{"formula": "Hg2GeO4", "sg": "I41/a", "xc": "r²SCAN+rVV10", "calculated Eg [eV]": 2.03}
{"formula": "(110) chalcopyrite copper aluminum telluride surface", "xc": "HSE06, with the vacuum from r²SCAN+rVV10", "IP (HSE06) [eV]": 5.42, "depth of the HSE06 conduction band minimum below the vacuum level [eV]": 3.16}
{"formula": "Si: the Si(001) surface with 1 B, 4 P and 1 H added, structure 2eda7d", "xc": "PBEsol", "total energy change from the initial state [eV]": -3.00}
{"formula": "LiGaO2 (lithium gallium oxide)", "sg": "I41/amd, no. 141", "xc": "DFT-r2SCAN", "total magnetic moment per atom [μB/atom]": 0.00}
{"formula": "Li3N", "sg": "P6/mmm", "xc": "DFT-r2SCAN", "total magnetic moment per atom [μB/atom]": 0.00}
{"formula": "(0001) Ba2 Cu15 Sr2 surface", "sg": "R-3m, no. 166", "xc": "DFT-PBE", "surface formation energy [J/m2]": 0.24}
{"formula": "Be2P2O7 (beryllium diphosphate)", "sg": "Pmn21, no. 31", "xc": "DFT-r2SCAN", "total magnetic moment per atom [μB/atom]": 0.00}
{"formula": "(110) Ce2 Mo1 N3 surface", "sg": "Immm, no. 71", "xc": "r²SCAN+rVV10", "surface formation energy [J/m2]": 1.79}